Calculated properties

[r2SCAN+rVV10] Sr/Mo co-doped orthorhombic Pbcn HfO2 with 3.12% Sr and 3.12% Mo on the cation sites, zero external stress, random alloy modelled by one Hf30SrMoO64 SQS: effective coordination number of strontium = 6.3, mean bond length around Sr = 2.415 Å, effective coordination number of hafnium = 5.8, mean bond length around Hf = 2.081 Å, effective coordination number of molybdenum = 5.3, mean bond length around Mo = 1.899 Å
[r2SCAN+rVV10] (Sr, Zr) co-substituted perovskite BaTiO3 (4 Sr on Ba sites and 4 Zr on Ti sites per 8 formula units), one special quasirandom structure, stress-free, space group P1 (remark: not checked against measurements): Sr effective coordination number = 10.4, maximum deviation of strontium from its ideal crystallographic position = 0.22 Å, mean bond distance around Ti = 1.947 Å, shortest Ti bond length = 1.821 Å, Ti effective coordination number = 5.2, maximum deviation of titanium from its ideal crystallographic position = 0.20 Å